DFT results

formula; space group; case; functional; remark; result
β-Ga2O3; C2/m; substitutional Re impurity at the Ga site (ReGa), charge +1, spin 3/2, on the Ga site with 6 O at a mean 2.00 Å, about Cs symmetry, nucleus: Ga with 6 O at 1.91 to 2.13 Å, 3.11 Å from the atom with the most spin, mean of 2 alike; hybrid DFT (HSE06); -; "e²qQ/h for ⁶⁹Ga 10.7 MHz; quadrupolar asymmetry parameter η_Q 0.34; local spin population from Voronoi analysis 0.010 electrons; s-orbital spin population in the atom's PAW sphere 0.008 electrons; spin-up minus spin-down p occupation in the atom's PAW sphere 0.004 electrons; atomic d spin population ρ_d (PAW sphere) 0.001 electrons"
Cu(P(CH3)3)Cp adsorbed on Al/Cu-terminated θ-CuAl2(101); -; -; detailed balance with unit sticking on r2SCAN+rVV10//rev-vdW-DF2; "the same calculation in rev-vdW-DF2 missed its lab check on binding energies; a bond is so stretched that an adsorbate may be little more than its pieces; some starts fell apart, so it may be short-lived"; "log10 k_des (s⁻¹) at 200 °C -2.0; log10 k_des (s⁻¹) at 300 °C 1.4; log10 k_des (s⁻¹) at 400 °C 3.8"
dissociation of adsorbed N2H4 into 2 adsorbed NH2 on Ru(0001) with 5.9 preadsorbed C2H5 per nm²; -; slab cell with a surface area of 1.02 nm²; harmonic transition-state theory on r2SCAN+rVV10//rev-vdW-DF2; the same calculation in rev-vdW-DF2 missed its lab check on clean surfaces' barriers; "log10 of the forward rate constant in s⁻¹ at 200 °C 9.4; log10 of the forward rate constant in s⁻¹ at 300 °C 10.1; log10 of the forward rate constant in s⁻¹ at 400 °C 10.6; log₁₀(k_−1/s⁻¹), reverse step, per site with θ = 1 for each reacting adsorbate, T = 300 °C -4.0"
initially bare NbN(100), after replacing 1.3 N per nm² by 3 F each; -; reaction N(surface) + 3/2 F2(g) → 3 F(surface) + 1/2 N2(g), 0.78 nm² cell; rev-vdW-DF2//r2SCAN+rVV10; not checked against measurements; average reaction energy from zero to this coverage -10.76 eV
In-Ga-Zn oxide (amorphous, 3:2:1 metal atomic ratio); -; "Ga atom (bonded to 5 O; 3.46 Å from the defect) at an O vacancy with one H 2.4 Å away (charge -1; as H on metal; the missing O was bonded to 1 In, 1 Ga and 2 Zn; the metals nearest to the vacant site are In at 1.7 Å, In at 1.9 Å, Ga at 2.5 Å, In at 2.5 Å and In at 3.4 Å)"; LAK on r2SCAN geometries; "such values missed their lab check; a learned potential made the glass; it may ionize in a larger cell; metals trap two of the electrons, and in HSE06 such forms are almost never as stable as charge +1"; ⁷¹Ga quadrupolar coupling constant C_Q 14.0 MHz
amorphous gallium-zinc oxide (5:1 Ga:Zn); -; "13 O atoms (those within 4 Å of the defect) at interstitial H (charge -1; as H on metal; nearest metals Ga at 1.7 Å, Ga at 1.9 Å, Ga at 2.7 Å, Ga at 3.3 Å and Ga at 3.4 Å)"; DFT (r2SCAN); "not checked against measurements; a learned potential made the glass; usually not the lowest form at this charge; without the cell's charged background, about 0.2 eV higher per unit of positive charge"; average O 1s XPS binding-energy shift (initial-state approximation, referenced to the same atoms without the defect) -0.19 eV
Nb4N3; I4/mmm; vacancy-mediated migration of Ir, substituting for Nb, as a complex with a vacant Nb site; RPBE on r2SCAN geometries; the same calculation in r2SCAN missed its lab check; activation energy of diffusion at a fixed vacancy concentration 2.91 eV
wurtzite GaN; P63mc; Fe on Ga's site next to In on Ga's site, charge 0, spin 5/2, about Cs symmetry, nucleus: Ga with 4 N at 1.93 to 1.96 Å, 3.22 Å from the atom with the most spin, mean of 2 alike; hybrid DFT (HSE06); the isotropic part lacks core polarization; "⁶⁹Ga principal hyperfine coupling constant (smallest in magnitude) 3.77 MHz; gallium-69 hyperfine parameter along the principal axis of second-strongest coupling 4.44 MHz; principal value of A(⁶⁹Ga) with the greatest magnitude 7.59 MHz"
HfC; Fm-3m; vacancy-mediated migration of Ge, substituting for C, as a complex with a vacant C site; PBEsol on r2SCAN geometries; not checked against measurements; solute–vacancy binding energy (positive = attractive) 0.13 eV
amorphous SiO2 surface model (OH coverage = 4.1 nm⁻²); -; "band of the Si-O stretch of OH bonded to Si (mixed with the Si-O stretch of O bonded to Ru and Si; the higher in wavenumber of 2 such; one mode per cell) at the reacting site after the step O-H* + O-Ru(EtCp)* → (O)2Ru* + EtCpH (earlier: Ru(EtCp)(dmpd) binds at O-H and loses dmpd as Hdmpd; dmpd = 2,4-dimethylpentadienyl), 1.5 nm² per periodic cell"; rev-vdW-DF2; "not checked against measurements; one small patch, and a learned potential made the glass; the product may have lower forms"; infrared band strength per cell for out-of-plane polarisation 1.9 km/mol
clean Rh(111); -; ordered monolayer of C6H6O (R-OH → RO* + ½ H2, R = phenyl); BEEF-vdW on rev-vdW-DF2 geometries; "not checked against measurements; a small difference, which magnifies errors; at one density or more, a ring has leant over, and binds through its carbons"; "incremental reaction energy per added molecule (3.22 → 4.02 nm⁻², negative if exothermic) -1.1 eV; incremental reaction energy per added molecule (4.02 → 4.60 nm⁻², negative if exothermic) 3.1 eV"
amorphous In-Ga-Zn oxide (In:Ga:Zn = 1:3:2); -; "O atom (bonded to 1 Ga and 3 Zn; to 1 Ga and 2 Zn without the defect; 3.01 Å from the defect) at an O vacancy (charge +2; the missing O was bonded to 2 Ga and 1 Zn; nearest metals Ga at 1.9 Å, Zn at 2.1 Å, Ga at 2.6 Å, Ga at 3.2 Å and Zn at 3.3 Å)"; DFT (r2SCAN); "not checked against measurements; a learned potential made the glass; without the cell's charged background, about 0.2 eV higher per unit of positive charge; with the core hole its sign may differ"; "initial-state contribution to the O 1s binding energy shift from the average over O atoms in the defect-free film -0.02 eV; initial-state chemical shift of the O 1s XPS binding energy from the same atom's defect-free value 0.26 eV"
gas-phase reaction MoOF4 + SiH(NH2)3 → MoH(OSi(NH2)3)F4; -; "second reactant: a molecular model of a hydride on nitride; surface modeled: silicon nitride"; ωB97X-D3(BJ); the new group bends back onto the metal, which a surface may not allow; "Si–H distance in the product (broken bond) 4.19 Å; Mayer bond order (MBO) of the cleaved Si–H bond in the product 0.00; interatomic distance R(Mo-H) of the newly created bond in the product 1.64 Å; Mo-H Mayer BO (bond formed, product) 0.92; interatomic distance R(Si-O) of the newly created bond in the product 1.66 Å; Si-O Mayer BO (bond formed, product) 1.07"
chlorine-on-oxygen substitutional defect in amorphous indium-gallium-zinc oxide (In:Ga:Zn molar ratio of 1:1:4); -; E_F = CBM, chemical-potential references ½Cl2, ½O2; HSE06 (relaxed in HSE06); "a learned potential made the glass; not checked against measurements"; formation energy standard deviation among defect sites, charge +1 0.75 eV
the reaction AlH2(EtCp)* → AlH(EtCp)* + H* on Al/Co-terminated CoAl(110); -; -; rev-vdW-DF2; "this method missed its lab check; an adsorbate's ring lies on the surface, and has nearly left its metal"; forward activation barrier from the adsorbed reactant 0.05 eV
hydroxylated monoclinic ZrO2(-111), with 4.5 bridging OH per nm²; -; "band of the Hf-Cl stretch of Cl bonded to Hf (mixed with the Hf-O stretch of O bonded to Hf and three Zr; one mode per cell) at the reacting site after the step O-H* + O-HfCl3* → (O)2HfCl2* + HCl (earlier: HfCl4 binds at O-H and loses Cl as HCl), 1.3 nm² cell"; r2SCAN+rVV10; "the product may have lower forms; less sure, as it couples to atoms that were held"; contribution of the assigned motion to the band 52 %
hafnon (HfSiO4); -; substitutional Cu impurity at the Hf site (CuHf), in the q = -3 charge state; DFT (r2SCAN); "such values missed their lab check, which had only other elements; the frozen core may make Hf's shifts 10 to 20% too large"; initial-state Hf 4f core-level shift (CLS) in binding energy vs. pristine bulk, mean over 4 atoms 3.5 Å from the defect centre -1.14 eV
Cr(001)/P4mm-PbTiO3(001)/Cr(001) junction in short circuit; -; 16 cation planes thick, ending in TiO2 below and PbO above, bcc Cr strained to fit the film, abrupt single-domain model; r2SCAN+rVV10; "not checked against measurements; an energy is sensitive to spin"; up-polarity energy with respect to down polarity 0.84 J/m²
reaction SiO* → O* + Si* on Si-terminated Mo3Si(110) precovered with 11.8 O per nm²; -; slab cell with a surface area of 1.35 nm²; harmonic transition-state theory on optB88-vdW//rev-vdW-DF2; "the same calculation in rev-vdW-DF2 missed its lab check on clean surfaces' barriers; the layer has a lower arrangement that the search missed; the barrier may be too high, as the path starts above the reactants' lowest state; the saddle has no imaginary mode on a rigid slab; the surface itself rearranges; the layer rearranges into a higher form than its reference, and a lower one may exist; any barrier to entering the layer is left out"; log10(s_r) at 300 °C, with s_r the reactive sticking coefficient without blocking by the layer 0.0
first intermediate in the aqueous cleavage of the Si-As bond of SiH2(OH)-AsH2 (a cluster model of arsenic-doped silicon) by F⁻ with NH4⁺; -; "3 further explicit waters, etchant at 1 mol/L, its parts already together, associative path; at this point: adduct"; B3LYP-D4/C-PCM; -; "Si-As bond distance (bond to the leaving group) 2.405 Å; interatomic distance between Si and F in the new bond 1.839 Å; angle θ between the newly formed bond and the bond to the leaving group (LG) 88 °"
InAl3As4; P-43m; substitutional Sr impurity at the In site (SrIn), alloy with an ordered atomic arrangement; r2SCAN with HSE06 band edges + a polaron self-interaction correction; "may be too deep; this method missed its lab check"; "ε(0/-) − E_v 0.63 eV; E_c − ε(0/-) 1.52 eV"
clean monoclinic HfO2(001) slab; -; "N atom (bonded to 2 H and N, and to Hf of the surface; donating an H bond to O; one of 2 alike) of intact adsorbed N2H4, surface coverage 0.95 nm⁻²"; PBEsol ΔSCF on r2SCAN+rVV10 geometries; "not checked against measurements; the surface is metastable, as it has a lower form"; N 1s binding energy shift relative to N bonded to 2 H and N in gas-phase N2H4 0.96 eV
clean (110) surface of GaP; -; etch step CF3I(g) → CF2 (on 1 Ga) + F (on 1 Ga) + I (on 1 P) (CF3I breaking its C-I bond), 1.25 nm² slab cell; transition-state theory on r2SCAN+rVV10; not checked against measurements; "log10 of the gas-surface reaction rate per open site in s⁻¹ at 1 Torr and 25 °C, gas phase as the initial state -10.1; log10 of the gas-surface reaction rate per open site in s⁻¹ at 1 Torr and 250 °C, gas phase as the initial state -5.0; log10 of the gas-surface reaction rate per open site in s⁻¹ at 1 Torr and 600 °C, gas phase as the initial state -2.0; log10(k/s⁻¹) from the adsorbed state at 25 °C -8.7; log10(k/s⁻¹) from the adsorbed state at 250 °C 0.5; log10(k/s⁻¹) from the adsorbed state at 600 °C 5.5"
Ti; P63/mmc; free-standing 1.86 nm thick (0001) film, 8 atomic layers, 300 K, current along [1-100]; PBEsol on rescaled r2SCAN geometries; "not checked against measurements; functionals differ widely on its moments"; "ballistic conductance per unit width at E − E_F = -0.2 eV 18.5 G₀/nm; ballistic conductance per unit width at E − E_F = -0.1 eV 18.4 G₀/nm; ballistic conductance per unit width at E − E_F = +0.1 eV 21.3 G₀/nm; ballistic conductance per unit width at E − E_F = +0.2 eV 23.7 G₀/nm"